DFT results

## first transition state in the aqueous cleavage of the Si-O bond of Si(OH)-O at a corner of the cube Si8O12, whose other corners bear H (a cluster model of SiO2) by HF, 3 further explicit waters, etchant at 1 mol/L, associative path; at this point: Si-F forms and H transfer
ωB97M-V/SMD//B3LYP-D4 results
Si-O Wiberg bond order (bond to the leaving group): 0.58
intrinsic atomic orbital charge on the central Si: 1.91 e
intrinsic atomic orbital charge on the leaving O: -1.02 e
Si-F Wiberg bond order (forming bond): 0.35